* Y3AlSe2, (001)-oriented film, about 13 Å thick (on the ordered crystal's own axes), with Lu for the outermost Y: DFT-r2SCAN theoretical band gap 0.00 eV
* Ti3Fe5RuSi3 (space group Imm2): DFT-HSE06 theoretical band gap 1.69 eV
* ZrAlMoN3 (110) (space group #107), 8.6 Å film: DFT-r2SCAN theoretical band gap 0.00 eV
* Sc2InS (11-20) (space group #166), 7.1 Å film: HISS theoretical band gap 0.00 eV